DFT results

We ran r2SCAN meta-GGA on the (100) surface plane of NaMg2Si3O9H [P-1, #2] and found that its ionization energy is 7.43 eV.

When the (001) surface plane of SrSnP2O8 [C2/m, #12] is calculated with r2SCAN+rVV10, the ionization energy is 4.86 eV.